Formula  Space group  Theory  Remark  Formation energy [eV per atom]
Ni4 Rh1  I4/m  HSE06  doubtful: it includes the strain energy of another functional's geometry  -0.08